compound & space group & system & method & remark & result \\
\hline
atomic silicon overlayer on the molybdenum (321) surface & - & 1.11 nm² of surface per periodic cell & RPBE//rev-vdW-DF2 & - & adlayer formation energy per adsorbate at 13.5/nm², with gaseous SiH$_{4}$ and H$_{2}$ as reference states -0.81 eV; adlayer formation energy per adsorbate at 16.2/nm², with gaseous SiH$_{4}$ and H$_{2}$ as reference states -0.67 eV \\
bare Ru(0001) & - & RuO4 adsorbed on a full inhibitor layer of iodoethane (bound by EtI → C2H4* + I* + ½ H2; 2.5 per nm²), less one molecule per cell,, 1.57 nm² cell, gas at 10 Pa & transition-state theory on rev-vdW-DF2//r2SCAN+rVV10 & not checked against measurements; with estimated vibrations & log₁₀ of the equilibrium fractional surface coverage of the undissociated molecule at 250 °C, reactions excluded 0.0 \\
hydroxylated (10-10) surface of wurtzite ZnO (3.0 terminal OH/nm², 3.0 bridging OH/nm², 3.0 H$_{2}$O/nm²) & - & band of the rock of OH2 bonded to Zn (mixed with the wag of OH2 bonded to Zn; bend of OH bonded to three Zn; 4 modes per cell), cell covering 1.3 square nanometres & rev-vdW-DF2 & not checked against measurements & integrated IR absorption intensity per cell, polarised along the surface normal 24 km/mol \\
gas-phase reaction C2H6 → C2H5 + H & - & - & optB88-vdW//PBE0-D3(BJ) & not checked against measurements & reaction enthalpy at 298 K 414.0 kJ/mol \\
adsorbed RuO$_{4}$ on 4H-SiC(0001):H with every surface Si site bearing one H & - & coverage 1.02 × 10¹⁴ cm⁻², molecular state & r2SCAN+rVV10 & at best metastable, as a reacted form is lower in r2SCAN+rVV10 & adsorbate charge state from Bader charge analysis (net charge, electron gain negative) -0.05 e; adsorption-induced vacuum level shift 0.06 eV \\
dissociation of NHN* into N$_{2}$* and H* on N-terminated ε-TaN(10-11) & - & - & harmonic transition-state theory on optB88-vdW//rev-vdW-DF2 & the same calculation in rev-vdW-DF2 missed its lab check on barriers & 200 °C forward rate constant, log10(k/s⁻¹) -0.3; 300 °C forward rate constant, log10(k/s⁻¹) 2.0; 400 °C forward rate constant, log10(k/s⁻¹) 3.7; log10 of the reverse reaction rate per site in s⁻¹ at unit coverages and 300 °C -2.2 \\
RuO$_{4}$ on clean monoclinic ZrO$_{2}$(-111) & - & coverage 0.75 × 10¹⁴ cm⁻², molecular state & r2SCAN+rVV10 & - & deformation energy of the surface 0.20 eV; distortion energy of the adsorbate, E$_{dist}$,ads 0.47 eV; interaction energy of the deformed adsorbate and surface -2.00 eV; ΔE$_{c}$,nl on adsorption (nonlocal dispersion term) -0.40 eV; ΔE$_{ZPE}$ on adsorption 0.02 eV; highest harmonic wavenumber of the adsorbate 956 cm^-1 \\
tetragonal rutile SnO$_{2}$ & - & substitutional boron impurity at the tin site (BSn) & r2SCAN & - & B–O nearest-neighbour bond length for charge -1 1.41 Å; distance of the B atom from the lattice site, charge -1 1.12 Å \\
Mo$_{3}$Si & Pm-3n, cubic & isolated 0.78 nm thick (110) slab, 9-atomic-layer slab, Si termination on both surfaces, 300 K, current ∥ [001] & PBEsol + non-self-consistent spin-orbit coupling on rescaled r2SCAN geometries & not checked against measurements & Sharvin conductance per unit width with E$_{F}$ shifted by -0.2 eV 3.74 G₀/nm; Sharvin conductance per unit width with E$_{F}$ shifted by -0.1 eV 5.00 G₀/nm; Sharvin conductance per unit width with E$_{F}$ shifted by +0.1 eV 5.57 G₀/nm; Sharvin conductance per unit width with E$_{F}$ shifted by +0.2 eV 6.22 G₀/nm \\
Rh(100) slab with a single Cu-for-Rh substitution at 3.7 Å depth & - & - & rev-vdW-DF2 & this method missed its lab check on pure metals & E$_{sub}$ (Cu replacing Rh, solid Cu and Rh as references) 0.41 eV \\
Pca2_1 Hf$_{0.5}$Zr$_{0.5}$O$_{2}$ (101) slab in vacuum (8 cation layers) & - & c as the polar axis, Hf and Zr alternating plane by plane, each face of the 37 Å² slab cell carrying 1 × (NH instead of O) & r2SCAN+rVV10 & not checked against measurements & average Bader charge on the cations of cation plane 7, counting from the surface with positive polarization charge 2.63 e; average Bader charge on the cations of cation plane 8, counting from the surface with positive polarization charge 2.56 e \\
layered hexagonal AlN doped with 33.3 cat% Sc, held flat & - & +2% biaxial strain relative to the wurtzite phase's (0001) plane, one Al$_{32}$Sc$_{16}$N$_{48}$ SQS cell & r2SCAN+rVV10 & not checked against measurements & ΔE relative to the wurtzite film 112.4 meV per formula unit \\